BiTi6S13Cl (space group No. 143) | HSE06+D3 | formation energy: -1.3 eV/atom
CoGa (space group No. 198) | DFT (PBEsol) | formation energy: -0.2 eV/atom [observed: CoGa (B2, Pm-3m): formation enthalpy = -71 kJ/mol]
dysprosia (space group No. 60) | r2SCAN meta-GGA | formation energy: -3.8 eV/atom [observed: Dy2O3 (Ia-3): formation enthalpy = -1863.1 kJ/mol (298 K)]
CdZnSiO4 (space group No. 62) | r2SCAN meta-GGA | formation energy: -2.1 eV/atom